Simulation summary

| compound | space group | theory | remark | result |
|---|---|---|---|---|
| ordered CsCaAs0.25P0.25Sb0.5 | Fmm2 | r²SCAN | - | length of lattice vector a 10.58 Å; lattice constant b 10.58 Å; unit cell dimension c 17.14 Å; crystallographic density Dx 3.607 g/cm³; average nearest-neighbor distance 3.285 Å |
| anticotunnite lithium oxide | - | HSE | doubtful | hole conductivity effective mass (directional harmonic mean) 1.440 m_e |